First-principles data

Crystal	Space group	Case	Functional	Remark	Result
baddeleyite (ZrO2)	-	C–Cl complex (C_O–Cl_O), charge 0, spin 1/2, on the O site with 4 Zr at a mean 2.21 Å and the O site with 3 Zr at a mean 2.09 Å, about C1 symmetry	HSE06 hybrid DFT	this charge is never the stable one	sum of C atomic spin populations 0.66 electrons; sum of Cl atomic spin populations 0.09 electrons; sum of O atomic spin populations 0.09 electrons; sum of Zr atomic spin populations 0.16 electrons
4H-SiC	-	Cl–N complex (Cl_C–N_C), 4H polytype, charge +1, spin 1/2, on the hexagonal site of C and the hexagonal site of C, about C1 symmetry	HSE06 hybrid DFT	-	sum of C atomic spin populations 0.27 electrons; sum of Cl atomic spin populations 0.02 electrons; sum of N atomic spin populations 0.00 electrons; sum of Si atomic spin populations 0.70 electrons
β-Si3N4	P6_3/m	C–Mg complex (C_N–Mg_Si), charge 0, spin 1/2, on the N site with 3 Si at a mean 1.73 Å, about C1 symmetry	r2SCAN on HSE06 geometries	-	sum of C atomic spin populations 0.67 electrons; sum of Mg atomic spin populations 0.05 electrons; sum of N atomic spin populations 0.23 electrons; sum of Si atomic spin populations 0.05 electrons
C	Fd-3m	Mo on C's site, charge -1, spin 1/2, about D2d symmetry	r2SCAN on HSE06 geometries	-	sum of C atomic spin populations 0.28 electrons; sum of Mo atomic spin populations 0.72 electrons
bixbyite In2O3	-	O-site C, charge +3, spin 1/2, about C1 symmetry	DD-PBE0 on HSE06 geometries	this charge is never the stable one	sum of C atomic spin populations 0.07 electrons; sum of In atomic spin populations 0.51 electrons; sum of O atomic spin populations 0.43 electrons
monoclinic HfO2	P2_1/c	C–Nb complex (C_O–Nb_Hf), charge -2, spin 1/2, on the O site with 4 Hf at a mean 2.20 Å, about C1 symmetry	PBEsol on HSE06 geometries	-	sum of C atomic spin populations 0.01 electrons; sum of Hf atomic spin populations 0.16 electrons; sum of Nb atomic spin populations 0.60 electrons; sum of O atomic spin populations 0.22 electrons
beta-Ga2O3	C2/m	C–Zn complex (C_O–Zn_Ga), charge 0, spin 1/2, on the Ga site with 4 O at a mean 1.84 Å and the O site with 3 Ga at a mean 1.87 Å, about C1 symmetry	DD-PBE0 on HSE06 geometries	-	sum of C atomic spin populations 0.66 electrons; sum of Ga atomic spin populations 0.04 electrons; sum of O atomic spin populations 0.20 electrons; sum of Zn atomic spin populations 0.10 electrons